Compound	Space group	System	Functional	Remark	Result
HfZrO4	Cmmm	Pt on Zr's site	r2SCAN	this charge state isn't settled	Bader charge on Pt for defect charge state q = -2 0.96 e
ferroelectric lithium tantalate	-	platinum interstitial	r2SCAN	the guest may have taken a host atom's site	Bader charge on Pt for defect charge state q = +6 1.92 e; Bader charge on Pt for defect charge state q = +5 1.79 e; Bader charge on Pt for defect charge state q = +4 1.60 e; Bader charge on Pt for defect charge state q = +2 0.90 e